## cubic Li2PtIn (F-43m, #216), monocrystalline with (001) top facet, current flow in the plane of that facet and normal to [110], zero surface specularity
r2SCAN + a Boltzmann size-effect model results
remark: not checked against measurements; its bulk resistivity comes from a calculation that missed its lab check
resistivity of a 5 nm wide square wire at 295 K: 27.2 μΩ·cm
resistivity of a 10 nm wide square wire at 295 K: 17.8 μΩ·cm
resistivity of a 20 nm wide square wire at 295 K: 13.1 μΩ·cm

## free-standing (112) slab of tetragonal (P42/nmc) ZrO2 with 8 cation layers, indices referred to a 3.6 × 3.6 × 5.2 Å cell, 1 O adsorbed as peroxide per 37 Å² surface cell on each side
r2SCAN+rVV10 results
remark: not checked against measurements
diagonal component of the surface stress tensor along the 5.08 Å cell edge (tension positive): -0.97 N/m
transverse surface stress (90° to the 5.08 Å cell axis, tensile > 0): 5.82 N/m
magnitude of the shear component of the surface stress along the 5.08 Å axis: 0.02 N/m

## bare Ru(0001), reaction RuO4 → RuO4* (between the inhibitors) at a full inhibitor layer of butylphosphonic acid (bound by BuPO3H2 → PC4H10O3* + ½ H2; 5.7 per nm²), less one molecule per cell,, 1.57 nm² cell
optB88-vdW//r2SCAN+rVV10 results
remark: not checked against measurements; its electronic state is in doubt; other bonds change too; the reference layer relaxed to a lower form
ΔE_rxn (separated reactants → adsorbed products): -4.12 eV

## tetragonal (P42/nmc) HfO2 co-doped with 12.5 at.% Ga and 12.5 at.% Ta (cation basis), unstressed, disorder represented by a single Hf24Ga4Ta4O64 quasirandom cell
LDA results
remark: not checked against measurements; the tetragonal cell is distorted, and is tetragonal only on average
shortest lattice parameter of the pseudocubic cell: 4.963 Å
pseudocubic lattice parameter b_pc, with a_pc ≤ b_pc ≤ c_pc: 4.989 Å
longest edge of the pseudocubic cell: 5.143 Å

## amorphous InGaZnO4, O atom (bonded to 3 In and 1 Zn; 3.33 Å from the defect) at an O vacancy (charge 0; the missing O was bonded to 3 In and 1 Ga; nearest metals In at 1.8 Å, In at 2.0 Å, In at 2.2 Å, Ga at 2.4 Å and Ga at 3.3 Å)
r2SCAN results
remark: not checked against measurements; a learned potential made the glass; with the core hole its sign may differ
initial-state O 1s core-level shift (CLS) from the mean O binding energy in the defect-free film: -0.01 eV
initial-state ΔBE(O 1s) vs. the same atom without the defect: -0.04 eV

## non-crystalline SiO2 with 4.1 surface OH per nm², reaction O-H* + O-HfBr3* → (O)2HfBr2* + HBr (later ligand exchange; following O-H* + HfBr4 → O-HfBr3* + HBr; the grafted Hf is bonded to one O and one OH of the surface), 1.45 nm² supercell
ωB97M-V//r2SCAN+rVV10 results
remark: r2SCAN+rVV10 missed its lab check on barriers; one patch of a glass that a learned potential made
activation energy barrier (E_a): 0.74 eV
reverse barrier from the adsorbed products: 0.35 eV
energetic span δE, max(E_j − E_i) with state j after state i, desorption included: 0.84 eV

## reaction of adsorbed MoO(NH2)Cl3 with adsorbed H to produce adsorbed MoO(NH2)Cl2 and HCl on the Mo/N-terminated (001) surface of β-Mo2N
harmonic transition-state theory on r2SCAN+rVV10//rev-vdW-DF2 results
remark: the same calculation in rev-vdW-DF2 missed its lab check on barriers; close to its periodic image, so may depend on the cell's size; probably too high; only an estimate, as no saddle converged
base-10 logarithm of the per-site forward rate constant in s⁻¹ at 200 °C and unit coverages: -0.8
base-10 logarithm of the per-site forward rate constant in s⁻¹ at 300 °C and unit coverages: 1.9
base-10 logarithm of the per-site forward rate constant in s⁻¹ at 400 °C and unit coverages: 3.8
log10 k_b (s⁻¹ per site, unit coverages) at 300 °C: 11.9

## bixbyite indium oxide (Ia-3, #206), point defect Y_{In}, charge +1, spin 1/2, on the In site with 6 O at a mean 2.19 Å, about C2 symmetry, nucleus: In with 6 O at 2.15 to 2.18 Å, 2.15 Å from the atom with the most spin
r2SCAN on HSE06 geometries results
C_Q(¹¹⁵In): -80.5 MHz
atomic spin population (Voronoi partitioning): -0.009 electrons

## non-crystalline HfO2 with 6.7 surface OH groups per square nanometer, reaction [C6H6N]* + HfCl4 → Cl* + [C6H6N]HfCl3 at a full inhibitor layer of aniline (bound by aniline + OH* → C6H6N* + H2O; 4.2 per nm²), less one molecule per cell,, surface cell area 1.19 nm²
rev-vdW-DF2//r2SCAN+rVV10 results
remark: not checked against measurements; from a constrained structure, not a true saddle; one patch of a glass that a learned potential made; the products lie above the transition state
saddle-point energy relative to the isolated reactants: 0.01 eV

## O-precovered Mo(110) (θ = 0.5 ML, threefold hollows, 2×1 structure), reaction aniline → C6H6N* + H* (by C-H scission, with the H going to the surface's O), surface cell area 1.12 nm²
RPBE//r2SCAN+rVV10 results
remark: not checked against measurements
ΔE_rxn (separated reactants → adsorbed products): 1.13 eV

## gaseous Ru(CO)3(N2), name: tricarbonyl(dinitrogen)ruthenium
binary-encounter-Bethe (BEB) theory on Hartree-Fock orbitals with an ωB97M-V threshold results
remark: not checked against measurements; Hartree-Fock's electronic state may differ from DFT's
⟨σ_ion v⟩ for Maxwellian electrons at kT_e = 2 eV: 6e-16 m³/s
⟨σ_ion v⟩ for Maxwellian electrons at kT_e = 3 eV: 3.6e-15 m³/s
⟨σ_ion v⟩ for Maxwellian electrons at kT_e = 5 eV: 2e-14 m³/s
⟨σ_ion v⟩ for Maxwellian electrons at kT_e = 10 eV: 9.7e-14 m³/s

## hexagonal gallium nitride, point defect Zr_{Ga}, +1 charge state, excluding phonon scattering by free carriers, isotropic average
r2SCAN + T-matrix and Boltzmann transport results
remark: this method missed its lab check on dopants that give free carriers; the defect's scattering is probably a little low
κ_L at 300 K with 1 × 10¹⁷ defects/cm³: 240 W m⁻¹ K⁻¹
phononic thermal conductivity at 300 K with 1 × 10¹⁸ defects per cubic centimeter: 239 W m⁻¹ K⁻¹
lattice thermal conductivity (LTC) with 1 × 10^19 defects/cm^3 at T = 300 K: 223 W m⁻¹ K⁻¹
phonon thermal conductivity at 300 K and a defect density of 1 × 10²⁰ cm⁻³: 153 W m⁻¹ K⁻¹
lattice thermal conductivity κ_L (300 K, 1e21 defects/cm³): 58.6 W m⁻¹ K⁻¹

## pristine Cu(100), ordered monolayer of the carboxylic acid C12H24O2 (R-COOH → RCOO* + ½ H2, R = undecyl), molecules packed at 4.51 per nm², 2 to a cell
optB88-vdW on rev-vdW-DF2 geometries results
remark: not checked against measurements; noisy by about 0.05 eV
WF of the uncoated surface: 4.85 eV

## lead-doped HfO2 in the polar Pca2_1 phase, Pb on 6.25% of cation sites with compensating V_O on 3.12% of O sites, unstressed, disorder represented by a single Hf30Pb2O62 quasirandom cell
r2SCAN results
mean static dielectric constant at fixed strain: 22.7
ε_11^S (static, a = long axis): 20.9
b-axis static k value at fixed strain: 23.2
polar-axis (c) static dielectric constant, strain-clamped: 23.9

## cubic zinc selenide, point defect Al_{i}
DD-RSH-CAM + a hydrogenic model with r2SCAN's band mass results
remark: a lower state may be missing; the guest may have taken a host atom's site; this method missed its lab check
(+/0) level relative to the valence band maximum: 3.06 eV
(+/0) level's depth below the conduction band minimum: 0.02 eV

## hexagonal tantalum disilicide (P6_222, #180), point defect Ni_{i}
r2SCAN results
Bader charge on Ni: -2.22 e
magnetic moment on the Ni atom: 0.0 Bohr magnetons
relaxation volume: 15.5 Å^3
d_min(Ni-Si): 2.07 Å
d_min(Ni-Ta): 2.66 Å